{"compound": "RaTlBi", "space_group": "P3m1", "method": "r2SCAN+rVV10", "formation energy [eV per atom]": -0.68}
{"compound": "Mg2Pt2Ga3", "space_group": "C2/m", "method": "r²SCAN", "formation energy [eV per atom]": -0.69}
{"compound": "CaLaIr2Al", "space_group": "Imm2", "method": "r²SCAN", "formation energy [eV per atom]": -0.79}
{"compound": "SrHAsO4·H2O", "space_group": "Pbca", "method": "r²SCAN", "formation energy [eV per atom]": -1.73}
{"compound": "CsLiTlI3", "space_group": "Cmcm", "method": "r2SCAN+rVV10", "formation energy [eV per atom]": -1.27}
{"compound": "Ba2Y3Sn4", "space_group": "P21/c", "method": "r²SCAN", "formation energy [eV per atom]": -0.86}
{"compound": "Au2Zn2In", "space_group": "I4/mmm", "method": "r²SCAN", "formation energy [eV per atom]": -0.19}
{"compound": "NaLiHgSe2", "space_group": "C2/m", "method": "r2SCAN+rVV10", "formation energy [eV per atom]": -0.89}
{"compound": "LaAu4Zn2", "space_group": "I4/mmm", "method": "r²SCAN", "formation energy [eV per atom]": -0.57}
{"compound": "Y(CN2)F", "space_group": "P21/m", "method": "r²SCAN", "formation energy [eV per atom]": -1.87}
{"compound": "MgPdCuGe", "space_group": "F-43m", "method": "r²SCAN", "formation energy [eV per atom]": -0.30}
{"compound": "MgPt2B", "space_group": "P6222", "method": "r²SCAN", "formation energy [eV per atom]": -0.57}
{"compound": "Rh8GeSb2", "space_group": "Immm", "method": "r²SCAN", "formation energy [eV per atom]": -0.27}
{"compound": "ε-VO(PO4)", "space_group": "Cc", "experiment": "VO(PO4) (phase not stated): formation enthalpy -1658.5 kJ/mol (298 K)", "method": "r²SCAN", "formation energy [eV per atom]": -2.43}
{"compound": "tin(IV) fluoride", "space_group": "P21/c", "experiment": "SnF4 (I4/mmm): formation enthalpy -2.463 eV/atom (298.15 K)", "method": "r2SCAN+rVV10", "formation energy [eV per atom]": -2.64}
{"compound": "ScZr2InN", "space_group": "P4/mmm", "method": "r²SCAN", "formation energy [eV per atom]": -1.07}